Calculated properties

## Li2SO (space group P63mc)
PBE+D3(BJ) results
remark: doubtful: the cell and its end members may not have kept one structure
ΔH_mix relative to LiO (P63/mmc) and LiS (P63/mmc): 67.28 meV per atom